Simulation summary

* C₂H₂* → 2 CH* on Al-terminated Ni₂Al₃(101̄1): RPBE//rev-vdW-DF2 energy barrier for the surface reaction from the adsorbed initial state 1.95 eV, Ea,app (from the gas-phase reactant) -0.33 eV
* transition state of the gas-phase ligand exchange Cu(acac)2 + SiCl4 → Cu(acac)Cl + SiCl3OC(CH3)(CHC(CH3)(O)), doublet path, step 2 of 2; acac: acetylacetonate: ωB97X-D3(BJ) absolute frequency of the imaginary mode 76 cm^-1, sum of Hirshfeld charges on the atoms of the first reactant 0.31 e, net spin population on the first reactant fragment 0.91
* ordered Hf₀.₅Zr₀.₅O₂ [Pc], F incorporated on the O sublattice next to interstitial H (F_{O}–Hᵢ), on the O site with 1 Hf + 2 Zr neighbours at a mean 2.11 Å, net spin 0 μB at charge 0 and 1 μB at charge -1: DD-r2SCAN + one-dimensional multiphonon theory with HSE06 coupling (remark: one charge is never the lowest (negative U); from an extrapolated curve; such values missed their lab check badly, and real capture can be far faster) electron-capture cross section of the 0 charge state at 300 K, direct multiphonon process 1.3e-14 cm²
* reaction Ir(C2H4)2(Cp)* → Ir(cyclo[CCHCHCHCH])(C2H4)2* + H* on Ir(111) precovered with 1.2 (Cp) per nm², 1.61 nm² cell: harmonic transition-state theory on r2SCAN+rVV10//rev-vdW-DF2 (remark: the same calculation in rev-vdW-DF2 missed its lab check on clean surfaces' barriers; may be too fast, as any rise to the separated fragments isn't counted) log10 k_fwd (s⁻¹) at 200 °C 12.1, log10 k_fwd (s⁻¹) at 300 °C 12.1, log10 k_fwd (s⁻¹) at 400 °C 12.2
* HfC [Fm-3m], interstitial Ag: RPBE on r2SCAN geometries (remark: not checked against measurements; it pushes an atom of C off its site) E_sol(Ag) vs. bulk Ag 8.15 eV
* 1L-Ga₂Te₃ (α-In₂Se₃ type), in a form with both metals fourfold, on its own relaxed lattice: r2SCAN+rVV10 (remark: not checked against measurements; the gap closes away from the polar form, so it's sensitive to the k-mesh; the polar form is unstable) ΔE relative to the polar phase -120.67 meV per 5-atom cell
* Al(CH₃)₃Cl* + Rh(PF₃)₂* → Rh(CH₃)(PF₃)₂* + Al(CH₃)₂Cl* on Rh(100): rev-vdW-DF2 (remark: this method puts whole depositions too far uphill; a ligand is bound by another atom than usual; a bond is so stretched that an adsorbate may be little more than its pieces) reaction energy E_rxn, non-interacting separate adsorbates -1.33 eV
* amorphous In-Ga-Zn oxide (In:Ga:Zn = 10:1:1), O atom (bonded to 3 In and 1 Zn; 3.08 Å from the defect) at an O vacancy (charge 0; the missing O was bonded to 3 In; nearest metals In at 2.1 Å, In at 2.2 Å, In at 2.8 Å, In at 3.6 Å and In at 3.6 Å): HSE06 on r2SCAN geometries (remark: such values missed their lab check; a learned potential made the glass; it may ionize in a larger cell; includes a lasting rearrangement of the glass) ¹⁷O quadrupole coupling constant (C_Q) -2.74 MHz
* clean Ge(001)-(2×1) surface, reaction In(CH3)3(g) → In(CH3)2* + CH3* (dissociative adsorption; the two halves go to the two atoms of one dimer) at whichever two nearby dimer atoms give the lowest path (bare Ge and bare Ge), 2.56 nm² cell: rev-vdW-DF2//r2SCAN+rVV10 (remark: not checked against measurements) E_rxn (product vs. separated reactants) -2.02 eV, reaction energy at the most stable site found, from separated reactants to product -2.05 eV
* monoclinic HfO2 [P21/c], Ta on Hf's site next to interstitial N, charge -3, spin 1/2, about C1 symmetry, nucleus: Hf with 7 O at 2.04 to 2.65 Å and 1 N at 2.14 Å, 3.02 Å from the atom with the most spin: DD-PBE0 on HSE06 geometries (remark: hardly checked against measurements for such a metal; the isotropic part lacks core polarization) A_iso(¹⁷⁷Hf) -12.3 MHz, ¹⁷⁷Hf anisotropic hyperfine parameter b (A∥ = a + 2b) -1.18 MHz
* amorphous In-Ga oxide (In:Ga = 1:5), O atom (bonded to 1 In and 2 Ga; 2.99 Å from the defect) at an O vacancy (charge +2; the missing O was bonded to 2 Ga; nearest metals Ga at 2.7 Å, Ga at 2.7 Å, Ga at 2.9 Å, Ga at 2.9 Å and Ga at 3.4 Å): HSE06 on r2SCAN geometries (remark: such values missed their lab check; a learned potential made the glass; includes a lasting rearrangement of the glass) ¹⁷O quadrupole coupling constant (C_Q) 4.17 MHz
* transition state of the gas-phase protolysis Ru(dmpd)2 + HI → Ru(dmpd)I + Hdmpd, singlet path, step 2 of 2; Hdmpd: 2,4-dimethyl-1,3-pentadiene, dmpd: 2,4-dimethylpentadienyl: ωB97X-D3(BJ) length of the Ru–C bond that is cleaved in the reaction 2.18 Å, Mayer bond index of the Ru-C bond that the reaction cleaves 2.09, length of the H–I bond that is cleaved in the reaction 2.63 Å, Mayer bond index of the H-I bond that the reaction cleaves 0.12, Ru-I bond distance (bond that forms during the reaction) 3.67 Å, MBO of the Ru–I bond that forms in the reaction 0.21
* Si substitutional at the S site of freestanding single-layer 1T-ZrS₂: HSE06 (remark: such sites, shapes and spins missed their lab check) net spin magnetic moment (q = +2) 0.0 μ_B, nearest-neighbour Si–S distance in charge state +2 2.30 Å, z(Si) − z(outer atomic plane), charge state q = +2 0.62 Å, QB(Si) at q = +2 0.63 e, net spin magnetic moment (q = 0) 0.0 μ_B, nearest-neighbour Si–S distance in charge state 0 2.20 Å
* Zr [P63/mmc], interstitial N at the prismatic ⟨a⟩ edge dislocation, Burgers vector 1/3⟨11-20⟩, line along [0001], glide plane (1-100), one defect per 10.2 Å of line: RPBE on PBEsol geometries (remark: the same calculation in r2SCAN missed its lab check in other metals) dislocation binding energy Eb (Eb > 0 means attraction) 0.11 eV
* Ge (Fd-3m) doped with 1.56 at.% substitutional Mg (6.8×10²⁰ cm⁻³), periodic array of neutral dopants, at the undoped r2SCAN lattice, no spin-orbit coupling, conduction band edge taken at L: TASK on r2SCAN geometries (remark: not checked against measurements; the band is ill-defined at some k-points; the mass is rough, as the band is strongly mixed) band velocity at the Fermi surface normalized to the undoped band's (corrected for the dopant array's band folding) 0.86
* gaseous pyrrolidine, N atom (bonded to H and 2 C), isolated molecule: all-electron r2SCAN ΔSCF on r2SCAN+rVV10 geometries N 1s binding energy shift relative to N bonded to 3 H in gas-phase NH₃ -0.97 eV
* the reactant complex of the gas-phase ligand exchange NiCl2 + SiH(CH3)3 → NiHCl + SiCl(CH3)3, triplet: PW6B95-D3(BJ)//ωB97X-D3(BJ) (remark: not checked against measurements) enthalpy minus the summed enthalpies of the isolated reactants, all at 298 K -60.5 kJ mol⁻¹
* substrate-free film of 10 cation layers cut parallel to (0001) from a wurtzite-type GaN crystal (P63mc), 2×2 cell, with 1 × (N³⁻ added on the positive face and N³⁻ taken off on the negative face) per 35 Å² cell: r2SCAN+rVV10 (remark: not checked against measurements; unsure, as the film's gap is nearly or fully closed in r2SCAN+rVV10) E_surf (mean of both faces) 3.04 J m⁻², ΔE vs. bulk WZ (P63mc) 333.5 meV per cation, energy change relative to the bare film per pair of surface charges added (negative = favorable) -2.303 eV, E_vac(P+ face) − E_vac(P− face) -1.02 eV
* MgO (magnesium oxide) [Fm3̄m], F incorporated on the O sublattice next to Li incorporated on the Mg sublattice (F_{O}–Li_{Mg}), charge 0: r²SCAN (remark: such values missed their lab check) O 1s binding-energy shift from the defect-free crystal in the initial-state approximation (average of 4 atoms 2.4 Å from the defect center) -0.31 eV, initial-state O 1s core-level binding energy shift relative to the pristine crystal for an atom 3.2 Å from the defect center -0.37 eV
* gaseous BH(OMe), name: hydrido(methoxo)boron: binary-encounter-Bethe (BEB) theory on G0W0 levels//ωB97X-D3(BJ) (remark: not checked against measurements) total electron ionization cross section at 70 eV 6.96 Å², total electron ionization cross section at 100 eV 6.84 Å², total electron ionization cross section at 200 eV 5.51 Å², total electron ionization cross section at 500 eV 3.28 Å², total electron ionization cross section at 1000 eV 2.00 Å²
* Al₂SiO₅ layer on the (0001) surface of GaN, Ga atom (bonded to 1 F at 1.84 Å and 3 N at 1.92 to 1.94 Å; bonded to the added F; 1.0 Å into the GaN from the interface at the Ga face (0001) of GaN) at a Ga dangling bond (backed by three N) with added F (charge 0; 0.2 Å into the GaN from the interface at the Ga face (0001) of GaN) in a stack: HSE06 ΔSCF (remark: atoms' shifts narrowly missed their lab check; one small model of the interface) Ga 2p core-level shift relative to the same atom in the defect-free structure 0.78 eV
* zincblende gallium arsenide [F4̄3m], Mg incorporated on the Ga sublattice next to Si incorporated on the Ga sublattice (Mg_{Ga}–Si_{Ga}), in its lowest form at each charge: HSE06 relaxation volume in charge state 0 3.2 Å³, minimum dE_f/dε over defect orientations for biaxial tensile strain in the (001) plane, charge state 0 -24 meV/%, maximum dE_f/dε over defect orientations for biaxial tensile strain in the (001) plane, charge state 0 -13 meV/%, strain sensitivity of the defect formation energy under [110] uniaxial tensile stress, signed minimum over orientations (q = 0) -14 meV/%, strain derivative of the defect formation energy for uniaxial stress along [110] (tensile strain positive), charge state 0, maximum over defect orientations -5 meV/%
* α-cristobalite SiO2(101) with 4.9 single silanols per nm², N atom (in C4H12N2P; bonded to 2 C and P; one of 2 alike) of the adsorbed product of the step O-H* + P(NMe2)3 → O-P(NMe2)2* + HNMe2, coverage 0.61 per nm²: HSE06 ΔSCF on r2SCAN+rVV10 geometries (remark: not checked against measurements; the product may have lower forms) core-level N 1s binding-energy shift (relative to N bonded to 2 C and P in gaseous P(NMe2)3) 0.76 eV
* H atom transfer from adsorbed SiHBr₂ to the Si-terminated Mo₅Si₃(110) surface, leaving SiBr₂*: RPBE//rev-vdW-DF2 (remark: not checked against measurements) reaction energy E_rxn, non-interacting separate adsorbates -0.12 eV
* β-gallium oxide [C2/m], Li incorporated on the Ga sublattice next to Zr incorporated on the Ga sublattice (Li_{Ga}–Zr_{Ga}), in its lowest form at each charge: r²SCAN (remark: the supercell may bias an open shell's anisotropy; not checked against measurements) linear strain dependence of the formation energy under in-plane biaxial tension on (001), defect charge +1, Fermi level pinned at the valence band edge -191 meV/%, formation energy strain slope, uniaxial tension ∥ [100], q = +1, EF − E_VBM = 0 -60 meV/%
* reaction SiN(CH2CH(CH3)(O))(CH3)2* → dmap* + Si* on Ni(111), dmap: 1-dimethylamino-2-propoxide: harmonic transition-state theory on r2SCAN+rVV10//rev-vdW-DF2 (remark: the same calculation in rev-vdW-DF2 missed its lab check on barriers) log10 k_fwd (s⁻¹) at 200 °C 9.2, log10 k_fwd (s⁻¹) at 300 °C 9.9, log10 k_fwd (s⁻¹) at 400 °C 10.5, base-10 logarithm of the per-site reverse rate constant in s⁻¹ at 300 °C and unit coverages 6.5
* Si(111) with a monolayer of H (one on each outermost Si atom), etch step (*Si)3SiBr + HCl(g) → (*Si)2SiBrCl + *SiH (HCl breaking the Si-Si back bond), 1.15 nm² cell: r2SCAN+rVV10 (remark: this method missed its lab check on barriers; a higher saddle may lie on the way; a lower path may exist; other bonds change too) forward barrier from the adsorbed state 2.11 eV, TS energy relative to isolated reactants 1.93 eV, reverse barrier height (from an intermediate state) 1.81 eV
* bare GaP(110), etch step (*P)2(*PCl)GaCl → the surface without it + GaCl(g) (GaCl leaving; once the site has reacted with 1 Cl2), 1.25 nm² cell: r2SCAN+rVV10 (remark: it's only for a move to another site; the saddle may be that of another motion) zero-point correction to the activation barrier -0.07 eV
* AlSb:Cd (F-43m, N_Cd = 2.7×10²⁰ cm⁻³, 1.56% of Al sites), periodic array of neutral dopants, at the undoped r2SCAN+rVV10 lattice, no spin-orbit coupling: LAK on r2SCAN geometries (remark: the same calculation in HSE06 missed its lab check) Drude effective mass for an equal density of holes in the rigid bands of the undoped host 0.405 m_e, unscreened plasma frequency ħω_p (rigid-band model of the undoped host, same hole density) 0.954 eV
* amorphous indium gallium zinc oxide with an atomic ratio of In:Ga:Zn = 3:1:1, O atom (bonded to 3 In and 1 Ga at 1.88 to 2.29 Å), defect-free, quenched sample 6: LAK on r2SCAN geometries (remark: such values missed their lab check; a learned potential made the glass) ¹⁷O quadrupole coupling constant (C_Q) -2.34 MHz
* InAlP2 [P-4m2], Ir on Al's site, with the pure elements as reservoirs: HSE06 (remark: a hybrid suits this metal reservoir poorly; not checked against measurements) charge-state +2 formation energy (EF at the VB maximum) 1.57 eV, charge-state -1 formation energy (EF at the VB maximum) 3.59 eV, charge-state -2 formation energy (EF at the VB maximum) 5.65 eV
* amorphous indium gallium zinc oxide with an atomic ratio of In:Ga:Zn = 1:1:2, O atom (bonded to 1 In, 2 Ga and 1 Zn at 1.84 to 2.32 Å), defect-free, quenched sample 8: LAK on r2SCAN geometries (remark: such values missed their lab check; a learned potential made the glass) ¹⁷O quadrupole coupling constant (C_Q) 2.45 MHz